Simulation summary

α-cristobalite SiO2(101) with 4.9 single silanols per nm², band of the bend of OH bonded to Al and Si (one mode per cell) at the reacting site after the step O-SiMe3* + AlCl3 → O-AlCl2* + SiMe3Cl (earlier: SiMe3(NMe2) binds at O-H and loses NMe2 as HNMe2), 1.6 nm² cell by rev-vdW-DF2 (remark: such values missed their lab check in r2SCAN+rVV10; the product may have lower forms) -> band position (harmonic approximation) 1272 cm⁻¹